{"formula": "VS2", "sg": "P-6m2", "xc": "r²SCAN+D3(BJ)", "density of states within about 0.2 eV of the Fermi level [states/eV per atom]": 0.152, "spin polarisation near the Fermi level [%]": -58.95, "largest spin moment on one atom [μB]": 1.013}
{"formula": "AgAl4", "sg": "R-3m, No. 166", "case": "uniaxial strain ∥ [1-100]: -1.2%", "xc": "r²SCAN", "density of states within about 0.2 eV of the Fermi level [states/eV per atom]": 0.290, "energy relative to the unstrained cell [meV/atom]": 0.708, "uniaxial stress, positive in tension [GPa]": -1.281}